{"compound": "La₅MnO₁₆Os₃", "space_group": "P1̄, No. 2", "system": "(010)-oriented surface, outermost layer 2 O, subsurface 2 O and OsO, from the bulk band edges", "method": "r2SCAN+U", "E_vac − E_CBM [eV]": 4.89}
{"compound": "Cu₂O₈Ru₃", "space_group": "C2/m, No. 12", "system": "(421̄)-oriented surface, outermost layer Cu, subsurface Ru₃O₈", "method": "r2SCAN meta-GGA", "vertical relaxation of surface copper (negative towards the centre of the slab) [Å]": -0.16}
{"compound": "trirutile-type magnesium tantalate", "system": "(101)-oriented surface, outermost layer O, subsurface half a layer of Mg and O, from the bulk band edges", "method": "r2SCAN meta-GGA", "ionization energy [eV]": 6.85}
{"compound": "Sr2ZnO3", "space_group": "Pnma", "system": "interstitial O", "method": "r2SCAN with HSE06 band edges", "remark": "further charges may be stable", "zero-phonon line energy E_ZPL for capture of a hole by the defect with charge -2 [eV]": 2.67, "E_rel (h⁺ capture at q = -2) [eV]": 1.04, "mean phonon energy ħω for hole capture at q = -2 [meV]": 38, "lower-bound Huang-Rhys factor for capture of a hole by the defect with charge -2": 27.4, "classical activation energy for non-radiative capture of a hole by the defect with charge -2 [eV]": 0.64, "peak emission energy Eem for hole capture at charge -2 (if radiative) [eV]": 1.63}
{"compound": "CuO₆Ru₂", "space_group": "P4₂/mnm, No. 136", "method": "r2SCAN meta-GGA", "shortest Ru–O bond length [Å]": 1.93, "shortest Cu–O bond length [Å]": 2.01}
{"compound": "Al₈Fe₄Ho", "space_group": "I4/mmm, No. 139", "system": "(110)-oriented surface, outermost layer 2 Fe, subsurface 2 Al and, on the other side, outermost layer 2 Al, subsurface 2 Al and HoFe₂", "method": "r2SCAN meta-GGA", "average surface formation energy [J/m²]": 2.00, "azimuthally averaged mean surface stress (tensile > 0) [N/m]": 0.9}
{"compound": "CaGaIrSr", "space_group": "R3m, No. 160", "method": "r2SCAN+rVV10", "E_f [eV atom⁻¹]": -0.47}
{"compound": "N₂ScY", "space_group": "R3̄m, No. 166", "system": "(213̄4)-oriented surface, outermost layer N2ScY, subsurface N2ScY, from the bulk band edges", "method": "r2SCAN meta-GGA", "ionization energy [eV]": 3.37}
{"compound": "Zn2VN3", "space_group": "Cmc21", "system": "O on N's site, site 8b at 0.15 0.18 0.39", "method": "r2SCAN with HSE06 band edges", "remark": "further charges may be stable", "donor level (+/0) above Ev [eV]": 2.19, "donor level (+/0) below Ec [eV]": 0.16}
{"compound": "CdTe (cadmium telluride)", "system": "arsenic–gallium complex (As_Te–Ga_Cd)", "method": "HSE06 hybrid DFT", "complex binding energy (positive = bound) for (As_Te-Ga_Cd)[0] formed from As_Te[−] + Ga_Cd[+] [eV]": 0.64}
{"compound": "BaMg2Bi2", "space_group": "P-3m1", "system": "Al on Mg's site", "method": "r2SCAN+rVV10 with HSE06 band edges", "donor level (+/0) above Ev [eV]": 1.12, "donor level (+/0) below Ec [eV]": 0.00}
{"compound": "FeS₄Sc₂", "space_group": "Fd3̄m, No. 227", "system": "(110)-oriented surface, outermost layer half a layer of ScS₂, subsurface FeScS₂", "method": "r2SCAN meta-GGA", "surface energy σ [J/m²]": 0.84}
{"compound": "Cs₂Te₃", "space_group": "Cmc2₁, No. 36", "system": "iodine-for-tellurium substitution (I_Te), crystallographic site 8b, atomic coordinates (0.25, 0.33, 0.85)", "method": "r2SCAN+rVV10 with HSE06 band edges", "remark": "further charges may be stable", "PL FWHM (300 K, hole capture, initial charge 0) [eV]": 0.23}
{"compound": "Mg₃SSe₂", "space_group": "Cc, No. 9", "system": "(010)-oriented surface, outermost layer Mg₂SeS, subsurface Mg₂Se₂, from the bulk band edges", "method": "HSE06 hybrid DFT", "E_vac − E_CBM [eV]": 2.98}
{"compound": "4H-silicon carbide", "space_group": "P6₃mc, No. 186", "system": "beryllium–oxygen complex (Be_Si–Oᵢ)", "method": "HSE06 hybrid DFT", "remark": "Be_Si–O_i can rearrange into a lower defect", "magnetic moment (q = 0) [μB]": 0, "magnetic moment (q = -1) [μB]": 1, "magnetic moment (q = -2) [μB]": 0}
{"compound": "NiPdTi₄", "space_group": "P4/mmm, No. 123", "system": "(001)-oriented surface, outermost layer Pd, subsurface Ti and, on the other side, outermost layer Ti, subsurface Ti and Ni", "method": "r2SCAN meta-GGA", "average surface formation energy [J/m²]": 1.95, "azimuthally averaged mean surface stress (tensile > 0) [N/m]": 2.1}
{"compound": "beta-silicon nitride", "space_group": "P6₃/m, No. 176", "system": "aluminum–hafnium complex (Al_Si–Hf_Si)", "method": "HSE06 hybrid DFT", "remark": "some electrons of Al_Si–Hf_Si(-3) may be the host's own; shallow levels aren't counted", "lower limit of the stable charge-state range [e]": -3}
{"compound": "Sr2MgTeO6", "space_group": "C2/m", "system": "Te vacancy", "method": "DD-RSH-CAM", "transition level (4+/3+) above Ev [eV]": 0.51, "transition level (4+/3+) below Ec [eV]": 5.87, "triple donor level (3+/2+) above Ev [eV]": 1.63, "triple donor level (3+/2+) below Ec [eV]": 4.75, "transition level (2−/6−) above Ev [eV]": 4.40, "transition level (2−/6−) below Ec [eV]": 1.98}
{"compound": "LiIO₄ (lithium periodate)", "space_group": "P2₁/c, No. 14", "system": "(101̄)-oriented surface, outermost layer half a layer of O, subsurface half a layer of O, O, O, I, 2 Li, I, O, O, 2 O, 2 O and O, from the bulk band edges", "method": "r2SCAN meta-GGA", "ionization energy [eV]": 9.36}
{"compound": "FeB-type hafnium monosilicide", "system": "isolated Bi solute atom", "method": "r2SCAN meta-GGA", "remark": "it replaces Si; with a chemical potential of -0.93 eV for the replaced atom", "heat of solution ΔH_sol from the pure element [eV]": 2.62}
{"compound": "SrLaAgSe2S", "space_group": "Cmcm", "system": "Ag vacancy", "method": "HSE06 hybrid DFT", "transition level (+/−) above Ev [eV]": 0.58, "transition level (+/−) below Ec [eV]": 1.73}
{"compound": "F₆FeLiMn", "space_group": "P321, No. 150", "system": "lithium hopping between interstitial positions, ion charge: 1, path: the easiest", "method": "r2SCAN+U on a learned potential's paths", "migration energy ΔEm [eV]": 0.22}
{"compound": "C₁₈H₁₅CrNO₃", "space_group": "P1̄, No. 2", "system": "chlorine-for-oxygen substitution (Cl_O), site multiplicity 2, Wyckoff letter i, coordinates 0.41, 0.1, 0.03", "method": "r2SCAN+rVV10 with HSE06 band edges", "emission bandwidth at 300 K for electron capture by a center of charge +1 [eV]": 0.61}
{"compound": "F₁₁OV₄", "space_group": "P1, No. 1", "system": "(010)-oriented surface, outermost layer 2 F, subsurface V₂OF, from the bulk band edges", "method": "r2SCAN+U", "ionization energy [eV]": 7.58}
{"compound": "C14 Laves phase Fe₂Ti", "system": "isolated Sc solute atom", "method": "r2SCAN meta-GGA", "remark": "it replaces Ti; with a chemical potential of -0.63 eV for the replaced atom", "heat of solution ΔH_sol from the pure element [eV]": -0.57}
{"compound": "Ba3V2O3S4", "space_group": "P63", "system": "(11-20) surface, ending in Ba over S, from the bulk band edges", "method": "r2SCAN meta-GGA", "ionization energy [eV]": 2.74}
{"compound": "SrAu2P4", "space_group": "Fddd", "system": "(013) surface, ending in P over P and SrAu2", "method": "r2SCAN meta-GGA", "vertical relaxation of surface phosphorus (negative towards the centre of the slab) [Å]": -0.24}
{"compound": "aragonite calcium carbonate", "space_group": "Pnma, No. 62", "system": "fluorine-for-oxygen substitution (F_O), 4c site at fractional coordinates (0.1, 0.25, 0.58), growth optimized for forming this defect", "method": "r2SCAN with HSE06 band edges", "remark": "further charges may be stable", "defect formation energy at mid-gap [eV]": 2.24}
{"compound": "Ge₂LaMgPd₂", "space_group": "P3̄m1, No. 164", "system": "(0001)-oriented surface, outermost layer La, subsurface Ge and, on the other side, outermost layer Ge, subsurface Pd", "method": "r2SCAN meta-GGA", "average surface formation energy [J/m²]": 1.35, "azimuthally averaged mean surface stress (tensile > 0) [N/m]": 0.5}
{"compound": "Y2Mo3O12", "space_group": "P-421m", "system": "interstitial Y", "method": "r2SCAN with HSE06 band edges", "unpaired electron count at charge +3": 0.00, "unpaired electron count at charge +2": 1, "unpaired electron count at charge +1": 2, "unpaired electron count at charge 0": 3}
{"compound": "Mn₂Ti Laves phase", "system": "(101̄1)-oriented surface, outermost layer half a layer of Mn, subsurface TiMn", "method": "r2SCAN meta-GGA", "mean in-plane tensile surface stress [N/m]": -0.1}
{"compound": "AuBi₂Pd", "space_group": "P3̄m1, No. 164", "system": "(0001)-oriented surface, outermost layer half a layer of Au, subsurface Bi", "method": "r2SCAN meta-GGA", "work function φ [eV]": 4.56}